Computed values

Compound  Symmetry  System  Functional  Remark  Result
o-phase Hf0.5Zr0.5O2(100) on an amorphous SiO2 layer  -  Hf atom (bonded to 6 O at 1.98 to 2.41 Å and 2 F at 2.09 to 2.35 Å; bonded to the added F; 1.4 Å into the orthorhombic Hf0.5Zr0.5O2 from the interface) at an O vacancy with added 2 F (charge +2; 0.3 Å into the orthorhombic Hf0.5Zr0.5O2 from the interface) in a stack  PBEsol ΔSCF on HSE06 geometries  atoms' shifts narrowly missed their lab check; one small model of the interface; the alloy is an ordered stand-in; the defect has rebonded away from its first site; the frozen core made Hf's shifts 21% too large in test molecules  core-level Hf 4f binding-energy shift (relative to the mean line inside the orthorhombic Hf0.5Zr0.5O2 without the defect) 1.23 eV; initial-state part of the Hf 4f shift (relative to the mean line inside the orthorhombic Hf0.5Zr0.5O2 without the defect) 1.09 eV; final-state (screening) part of the Hf 4f shift (relative to the mean line inside the orthorhombic Hf0.5Zr0.5O2 without the defect) 0.14 eV
beta-Si3N4  P63/m  Hf on Si's site next to interstitial O, charge 0, atom: Hf with 5 N at 1.99 to 2.77 Å and 1 O at 2.03 Å, part of the defect  HSE06 ΔSCF on r²SCAN geometries  such values missed their lab check, which had only other elements; the frozen core may make Hf's shifts 10 to 20% too large  core-level Hf 4f binding-energy shift (relative to Hf on Si's site at charge 0) -0.02 eV
monoclinic HfO2(010) between Mo(110) electrodes with 5.6 more O per nm²  -  Hf atom (bonded to 6 O at 2.05 to 2.26 Å and 1 N at 2.09 Å; bonded to the added N; 3.2 Å into the monoclinic HfO2(010) from the electrode's outer plane) at N on O's site (1.7 Å into the monoclinic HfO2(010) from the electrode's outer plane) in a stack  LAK ΔSCF on r²SCAN geometries  atoms' shifts narrowly missed their lab check; one small model of the interface; the frozen core made Hf's shifts 21% too large in test molecules  core-level Hf 4f binding-energy shift (relative to the same atom without the defect) -0.37 eV
(001)-oriented monoclinic HfO2 on amorphous SiO2  -  Hf atom (bonded to 6 O at 2.02 to 2.24 Å; 2.1 Å from the defect's centre; 4.0 Å into the monoclinic HfO2 from the interface) at an O vacancy (charge -1; spin moment 1 μB; 2.5 Å into the monoclinic HfO2 from the interface) in a stack  r²SCAN ΔSCF on HSE06 geometries  atoms' shifts narrowly missed their lab check; one small model of the interface; the mean of any spin-split line; includes a move of the unpaired electrons, which photoemission may not show; the frozen core made Hf's shifts 21% too large in test molecules  core-level Hf 4f binding-energy shift (relative to the same atom without the defect) -1.58 eV
o-phase Hf0.5Zr0.5O2 with W(001) top and bottom electrodes  -  Hf atom (bonded to 3 O at 2.03 to 2.10 Å, 2 W at 3.12 to 3.29 Å and 1 Hf at 3.39 Å; 2.3 Å from the defect's centre; 2.1 Å into the orthorhombic Hf0.5Zr0.5O2 from the electrode's outer plane that the polarization points towards) at an O vacancy (4.1 Å into the orthorhombic Hf0.5Zr0.5O2 from the electrode's outer plane that the polarization points towards) in a stack  r²SCAN ΔSCF  atoms' shifts narrowly missed their lab check; one small model of the interface; the frozen core made Hf's shifts 21% too large in test molecules  core-level Hf 4f binding-energy shift (relative to the same atom without the defect) -0.39 eV
HfO2/SiO2 gate stack on Si(110)  -  Hf atom (bonded to 5 O at 2.00 to 2.18 Å and 1 H at 2.04 Å; bonded to the added H; 4.0 Å into the amorphous HfO2 from the SiO2/HfO2 interface nearest the channel's lower face) at interstitial H (charge -1; 3.7 Å into the amorphous HfO2 from the SiO2/HfO2 interface nearest the channel's lower face) in a stack  r²SCAN ΔSCF on HSE06 geometries  atoms' shifts narrowly missed their lab check; one small model of the interface; includes a wider rearrangement of the stack; a final state kept from drawing electrons into an empty level; the frozen core made Hf's shifts 21% too large in test molecules  core-level Hf 4f binding-energy shift (relative to the mean line inside the amorphous HfO2 without the defect) -0.26 eV
HfO2 on Si(001)  -  Hf atom (bonded to 7 O at 2.03 to 2.35 Å; 2.8 Å from the defect's centre; 3.1 Å into the amorphous HfO2 from the interface) at an O vacancy with added H (charge +1; 1.7 Å into the amorphous HfO2 from the interface) in a stack  r²SCAN ΔSCF on HSE06 geometries  atoms' shifts narrowly missed their lab check; one small model of the interface; atoms move off their sites; the passivant doesn't stay bonded at the defect; the frozen core made Hf's shifts 21% too large in test molecules  core-level Hf 4f binding-energy shift (relative to the same atom without the defect) 0.26 eV
monoclinic HfO2  P21/c  La on Hf's site next to S on O's site, charge +1, on the O site with 3 Hf at 2.04 to 2.14 Å, atom: Hf with 6 O at 2.03 to 2.26 Å and 1 S at 2.52 Å, 2.3 Å from the defect  PBEsol ΔSCF on r²SCAN geometries  such values missed their lab check, which had only other elements; the frozen core may make Hf's shifts 10 to 20% too large  core-level Hf 4f binding-energy shift (relative to the perfect crystal) 0.19 eV
α-alumina  -  defect pair of a lanthanum dopant on an aluminum site and a hafnium dopant on an aluminum site, charge +1, atom: Hf with 6 O at 2.01 to 2.07 Å, part of the defect  PBEsol ΔSCF on r²SCAN geometries  such values missed their lab check, which had only other elements; the frozen core may make Hf's shifts 10 to 20% too large  core-level Hf 4f binding-energy shift (relative to Hf on Al's site at charge +1) -0.33 eV
amorphous InGaZn4O7 with an amorphous HfO2 overlayer  -  Hf atom (bonded to 6 O at 1.92 to 2.41 Å; 2.5 Å from the defect's centre; 0.6 Å into the amorphous HfO2 from the interface) at an O vacancy with added NH (charge +6; 1.6 Å into the amorphous InGaZn4O7 from the interface) in a stack  PBEsol ΔSCF on HSE06 geometries  atoms' shifts narrowly missed their lab check; one small model of the interface; includes a wider rearrangement of the stack; an unsure alignment; atoms move off their sites; the passivant doesn't stay bonded at the defect; the frozen core made Hf's shifts 21% too large in test molecules  core-level Hf 4f binding-energy shift (relative to the mean line inside the amorphous HfO2 without the defect) 0.35 eV; initial-state part of the Hf 4f shift (relative to the mean line inside the amorphous HfO2 without the defect) 0.32 eV; final-state (screening) part of the Hf 4f shift (relative to the mean line inside the amorphous HfO2 without the defect) 0.03 eV
W(110)/monoclinic HfO2(010)/W(110) with an excess of 5.6 O atoms nm⁻²  -  Hf atom (bonded to 6 O at 2.02 to 2.34 Å and 1 C at 2.23 Å; bonded to the added C; 3.1 Å into the monoclinic HfO2(010) from the electrode's outer plane) at C on O's site (1.5 Å outside the electrode's outer plane) in a stack  LAK ΔSCF on r²SCAN geometries  atoms' shifts narrowly missed their lab check; one small model of the interface; the shift's zero is unsure by a few tenths of an eV; the frozen core made Hf's shifts 21% too large in test molecules  core-level Hf 4f binding-energy shift (relative to the mean line 3 to 5.5 Å from the metal in the monoclinic HfO2(010) without the defect) -0.41 eV
amorphous Al2O3 with an amorphous HfO2 overlayer  -  Hf atom (bonded to 1 H at 1.90 Å and 5 O at 2.04 to 2.16 Å; bonded to the added H; 1.5 Å into the amorphous HfO2 from the interface) at an O vacancy with added H (charge +1; 0.5 Å into the amorphous HfO2 from the interface) in a stack  HSE06 ΔSCF  atoms' shifts narrowly missed their lab check; one small model of the interface; includes a wider rearrangement of the stack; atoms move off their sites; the frozen core made Hf's shifts 21% too large in test molecules  core-level Hf 4f binding-energy shift (relative to the same atom without the defect) -0.13 eV